First-principles data

formula & symmetry & method & result \\
\hline
INaO6V & P312, trigonal & DFT-HSE06 & calculated Eg 2.8 eV \\
Br8Hg3Tl2 & C2/m, monoclinic & r2SCAN+rVV10 & enthalpy of formation -0.6 eV atom⁻¹ \\
CaNiGeSi & Cmcm & DFT-r2SCAN & elastic modulus c11 150 GPa; elastic modulus c12 62.2 GPa; elastic modulus c13 33.0 GPa; elastic modulus c22 166 GPa; elastic modulus c23 82.5 GPa; elastic modulus c33 184 GPa \\
C3Pt2Ti5 & R-3m, rhombohedral & DFT-r2SCAN & volume 13 Å^3/atom \\
shandite-type Ni3Pb2Se2 & - & DFT-r2SCAN & mean Bader atomic volume of nickel 13.0 Å^3; mean Bader atomic volume of lead 23.4 Å^3; mean Bader atomic volume of selenium 23.2 Å^3 \\
MgSb4Se7 & P-3m1, trigonal & r2SCAN+rVV10 & enthalpy of formation -0.5 eV atom⁻¹ \\
AlCrF6Na & Imma, orthorhombic & r2SCAN+U & shortest Al–F bond length 1.78 Å; shortest Cr–F bond length 1.94 Å; shortest Na–F bond length 2.60 Å \\
Ti8GaGe2 & C2/m & DFT-r2SCAN & ħω_p 1.54 eV; Fermi velocity vF (rms) 1.71 ×10⁵ m/s; resistivity–mean free path product (ρλ) 40.4 ×10⁻¹⁶ Ω m²; lowest plasma frequency ωp 0.89 eV; ħω_p (max) 1.91 eV; resistivity–mean free path product along the best axis 30.2 ×10⁻¹⁶ Ω m² \\